First-principles data

[TASK] In on Si's site near the interface of amorphous SiO2 on amorphous InGaZnO4, 0.2 Å into the amorphous SiO2 from interface 1, at a site bonded to 4 O (remark: one site in one model; one charge is only metastable; involves a charge at which the stack's own anions bond to each other; a charge may be bound only by the small cell; the same calculation in HSE06 missed its lab check): (+1/0) charge transition level above the VBM of amorphous InGaZnO4 = -0.76 eV